DFT results

Within r²SCAN, the (015) surface of SrPd4Si [Pnma] is found to have an E_surf of 1.22 J/m^2.

A (110)-oriented surface of InKTe2 [I4/mcm, no. 140] was studied in r²SCAN+rVV10 (remark: may be polar), where its E_surf equals 0.76 J/m^2.

Within r²SCAN+rVV10, the (11-20) surface of In2Te2S [R3m] is found to have an E_surf of 0.28 J/m^2.

The (10-14) surface of LiGe3SbTe5 [R3m] was studied in r²SCAN+rVV10 (remark: may be polar), where its E_surf equals 0.43 J/m^2.

Within r²SCAN+rVV10, a (001)-oriented surface of chalcopyrite SnZnP2 [I-42d, no. 122] (remark: may be polar) is found to have an E_surf of 1.20 J/m^2.

Within r²SCAN, a (10-11)-oriented surface of CuLiGe [P-6m2, no. 187] is found to have an E_surf of 0.71 J/m^2.

The (010) surface of AgZnInTe3 [C2221] was studied in r²SCAN+rVV10, where its E_surf equals 0.45 J/m^2.

Within r²SCAN+rVV10, the (100) surface of Li4Sr3P4 [Immm] is found to have an E_surf of 1.02 J/m^2.

Within r²SCAN, a (301)-oriented surface of Hg8Cs [I4/mmm, no. 139] is found to have an E_surf of 0.13 J/m^2.

A (110)-oriented surface of Ga4GeSb2Se [I-42m, no. 121] was studied in r²SCAN+rVV10, where its E_surf equals 0.69 J/m^2.

Within r²SCAN, a (10-18)-oriented surface of Ga2ZnSc3 [P-3m1, no. 164] is found to have an E_surf of 1.43 J/m^2.

Within r²SCAN, a (211)-oriented surface of Ti4GeSi7 [I212121, no. 24] is found to have an E_surf of 1.86 J/m^2.

Within r²SCAN, a (111)-oriented surface of Ti5Si4 [P41212, no. 92] is found to have an E_surf of 2.23 J/m^2.

Within r²SCAN, a (110)-oriented surface of CaBaTe4 [I422, no. 97] is found to have an E_surf of 0.38 J/m^2.

A (131)-oriented surface of Sc5O6 [C2/m, no. 12] was studied in r²SCAN, where its E_surf equals 1.15 J/m^2.

A (10-1)-oriented surface of Sb2C4O5F12 [C2/c, no. 15] was studied in r²SCAN+D4, where its E_surf equals 0.08 J/m^2.

A (113)-oriented surface of TaZr3Si2 [Fmm2, no. 42] was studied in r²SCAN, where its E_surf equals 2.25 J/m^2.

The (100) surface of rock-salt BaSe [Fm-3m] was studied in r²SCAN, where its E_surf equals 0.34 J/m^2.

A (010)-oriented surface of AlScSe3 [Ama2, no. 40] was studied in r²SCAN+rVV10, where its E_surf equals 0.08 J/m^2.

Within r²SCAN, a (31-1)-oriented surface of Mo2W2V7 [C2/m, no. 12] is found to have an E_surf of 3.13 J/m^2.

Within r²SCAN, a (001)-oriented surface of Al2Ba3P4 [Pnma, no. 62] is found to have an E_surf of 0.69 J/m^2.

Within r²SCAN, a (110)-oriented surface of Ruddlesden-Popper CoSr2O4 is found to have an E_surf of 0.85 J/m^2.

A (20-21)-oriented surface of In6Ni4Ca [P-6m2, no. 187] (spin-restricted) was studied in r²SCAN, where its E_surf equals 0.94 J/m^2.

Within r²SCAN, a (20-21)-oriented surface of Al3Ca2Si [P6/mmm, no. 191] is found to have an E_surf of 0.92 J/m^2.